Ti6BeTe2 (space group P-62m)
functional: r2SCAN
plasma energy ħω_p (r2SCAN): 1.57 eV
r2SCAN resistivity of a square wire of width 8 nm at 300 K: 125.4 μΩ cm
r2SCAN electron-phonon resistivity at 77 K in the Ziman approximation: 16.32 μΩ cm
temperature coefficient of the phonon-limited resistivity at 300 K in r2SCAN: 0.38 % per K
Drude relaxation time at 300 K: 14.3 fs
ρ_max/ρ_min over crystal directions in r2SCAN: 1.8